Simulation summary

r2SCAN+rVV10 run on clean TiN(100) surface, MoCl5 adsorbed on a full inhibitor layer of benzenethiol (bound by PhSH → C6H5S* + ½ H2; 2.8 per nm²), 1.78 nm² supercell finished: closest approach of the molecule's Mo to any inhibitor S atom = 2.50 Å, elevation of the precursor's Mo above the highest non-hydrogen atom of the undisturbed layer = -1.8 Å, net molecular charge in the adsorbed state (Bader partitioning) = -1.25 e